Calculated properties

According to HSE06 hybrid DFT, La2YGa3N6 [C2] has a ΔH_mix relative to LaGaN2 (P3121) and YGaN2 (P3121) of 4.090 meV/atom.